DFT results

r²SCAN+D4 gives AuBiS2 in R-3m a calculated minimum vertical band gap of 1.849 eV. PET-MAD-S 1.6 (machine-learned potential) gives Cd5Cu in P-3m1 a Voigt–Reuss–Hill shear modulus of 6.91 GPa, an E_VRH of 19.84 GPa, a c11 of 75.05 GPa, a c12 of 61.57 GPa, a c13 of 51.67 GPa and a c33 of 46.95 GPa.